Simulation summary

We ran HSE06 with spin–orbit coupling on electrons in the conduction band of strontium metavanadate (SrV₂O₆) (C222) and found that its maximum PF/τ at 300 K is 9.3 ×10¹⁰ W/(m K² s), its maximum PF/τ at 600 K is 17 ×10¹⁰ W/(m K² s) and its maximum PF/τ at 900 K is 19 ×10¹⁰ W/(m K² s).

We ran r²SCAN with spin–orbit coupling on holes in AgGeSbO5 (C2/c) (remark: The undoped crystal's own electrons and holes change the coefficient by 10 μV/K or more up to 10¹⁸ per cm³ at 600 K and up to 10²⁰ at 900 K, and the second set's often at heavier doping and lower temperature too. Those values, of which some even have their sign reversed, hang on the gap, and on giving electrons and holes the same relaxation time. r2SCAN usually makes a gap too narrow. HSE06 gives these bands a gap of 2.05 eV; The holes are so heavy that they may hop rather than move in bands, which the calculation assumes) and found that its maximum PF/τ at 300 K is 10 ×10¹⁰ W/(m K² s), its maximum PF/τ at 600 K is 13 ×10¹⁰ W/(m K² s) and its maximum PF/τ at 900 K is 13 ×10¹⁰ W/(m K² s).

When electrons in the conduction band of stannous sulfate (SnSO₄) (P1̄) is calculated with HSE06 with spin–orbit coupling, the peak relaxation-time-normalized power factor at 300 K with S at least 100 μV K⁻¹ in absolute value is 7.4 ×10¹⁰ W/(m K² s).

When electrons in the conduction band of Ba₂YScS₅ (Cmc2₁) is calculated with r²SCAN with spin–orbit coupling, the maximum PF/τ at 300 K is 3.6 ×10¹⁰ W/(m K² s), the maximum PF/τ at 600 K is 10 ×10¹⁰ W/(m K² s) and the maximum PF/τ at 900 K is 16 ×10¹⁰ W/(m K² s).

We ran HSE06 with spin–orbit coupling on p-type carriers in Nb₃TeCl₇ (P3̄m1) (remark: The holes are so heavy that they may hop rather than move in bands, which the calculation assumes) and found that its maximum PF/τ at 300 K is 4.9 ×10¹⁰ W/(m K² s), its maximum PF/τ at 600 K is 4.4 ×10¹⁰ W/(m K² s) and its maximum PF/τ at 900 K is 3.8 ×10¹⁰ W/(m K² s).

When p-type carriers in MgBeSn₂P₄ (I4̄) is calculated with HSE06 with spin–orbit coupling, the peak relaxation-time-normalized power factor at 300 K with S at least 100 μV K⁻¹ in absolute value is 13 ×10¹⁰ W/(m K² s).

We ran HSE06 with spin–orbit coupling on electrons in the conduction band of Zn₂SnTe₄ (P4̄2m) and found that its maximum PF/τ at 300 K is 2.7 ×10¹⁰ W/(m K² s), its maximum PF/τ at 600 K is 8.3 ×10¹⁰ W/(m K² s) and its maximum PF/τ at 900 K is 16 ×10¹⁰ W/(m K² s).

We ran r²SCAN with spin–orbit coupling on holes in Cu3VTe2Se2 (Cmm2) (remark: The undoped crystal's own electrons and holes change the coefficient by 10 μV/K or more up to 10¹⁸ per cm³ at 600 K and up to 10¹⁹ at 900 K, and the second set's often at heavier doping and lower temperature too. Those values hang on the gap, and on giving electrons and holes the same relaxation time. r2SCAN usually makes a gap too narrow) and found that its maximum PF/τ at 300 K is 8.2 ×10¹⁰ W/(m K² s), its maximum PF/τ at 600 K is 24 ×10¹⁰ W/(m K² s) and its maximum PF/τ at 900 K is 38 ×10¹⁰ W/(m K² s).

When electrons in calcite-type GaBO3 (R-3c) is calculated with HSE06 with spin–orbit coupling, the maximum PF/τ at 300 K is 3.9 ×10¹⁰ W/(m K² s), the maximum PF/τ at 600 K is 11 ×10¹⁰ W/(m K² s) and the maximum PF/τ at 900 K is 20 ×10¹⁰ W/(m K² s).

When electrons in the conduction band of lead tetragermanate (PbGe₄O₉) (C2) is calculated with r²SCAN with spin–orbit coupling, the maximum PF/τ at 300 K is 9.6 ×10¹⁰ W/(m K² s), the maximum PF/τ at 600 K is 19 ×10¹⁰ W/(m K² s) and the maximum PF/τ at 900 K is 22 ×10¹⁰ W/(m K² s).

We ran HSE06 with spin–orbit coupling on p-type carriers in wurtzite beryllium telluride and found that its peak relaxation-time-normalized power factor at 300 K with S at least 100 μV K⁻¹ in absolute value is 2.9 ×10¹⁰ W/(m K² s).

We ran r²SCAN with spin–orbit coupling on electrons in the conduction band of BiGaO₂S (P4mm) and found that its peak relaxation-time-normalized power factor at 300 K with S at least 100 μV K⁻¹ in absolute value is 2.4 ×10¹⁰ W/(m K² s), its peak relaxation-time-normalized power factor at 600 K with S at least 100 μV K⁻¹ in absolute value is 6.6 ×10¹⁰ W/(m K² s) and its peak relaxation-time-normalized power factor at 900 K with S at least 100 μV K⁻¹ in absolute value is 14 ×10¹⁰ W/(m K² s).